one NO molecule on free-standing monolayer 1H-MoS2 with a vacancy of one Mo and all its six S neighbours, noncovalently adsorbed
functional: r2SCAN+rVV10
remark: the molecule can also react with the sheet
out-of-plane distance of the mass center from the middle plane of the sheet: 3.30 Å
in-plane separation between the molecular center of mass (COM) and the center of the defect: 0.13 Å
angle between the line from the molecule's N to its O and the normal that points away from the sheet: 160 degrees
atoms-in-molecules (AIM) net charge of the molecule: 0.00 e
shortest O(molecule)–S(sheet) distance: 3.54 Å
shortest O(molecule)–Mo(sheet) distance: 4.14 Å

HfZrO4 (Pc), La on Zr's site next to La on Zr's site, polar orthorhombic phase, Hf and Zr in alternate (001) planes, charge -1, spin 1/2, about C1 symmetry, nucleus: Hf with 7 O at 1.98 to 2.30 Å, 3.97 Å from the atom with the most spin
functional: PBEsol on HSE06 geometries
remark: this charge is never the stable one
site spin magnetisation (Voronoi-cell integration): 0.007 electrons